Crystal & Symmetry & System & Functional & Remark & Result \\
\hline
K₄CdCl₆ & R3̄c, no. 167 & - & r²SCAN+rVV10 & - & B0 22 GPa \\
Mn₂O(BO₃) & P2₁/c, no. 14 & (0 1 1) facet, on: cation & r²SCAN+U & with the H2O split & energy of adsorption of H₂O at a metal or metalloid ion site -2.71 eV; CO adsorption energy minus H₂O adsorption energy on a metal/metalloid cation 2.32 eV \\